tetragonal MnSi2 in I4/mmm, #139 | DFT-LDA | magnetic moment: 0.3 Bohr magnetons per atom
monoclinic ZrVS4 (010) in Pc, #7, 18.1 Å thick film | r2SCAN meta-GGA | magnetic moment: 0.2 Bohr magnetons per atom